Computed values

Mo2C (Pbcn), Cl migration by the interstitial mechanism, at the highest saddle for diffusion along [001], Cl next to 6 Mo and 4 C; DFT (r2SCAN); shortest Cl-Mo interatomic distance: 2.26 Å; shortest Cl-C interatomic distance: 2.55 Å; shortest distance from Cl to any Mo site of the undistorted host lattice: 1.74 Å; Cl hop length: 1.12 Å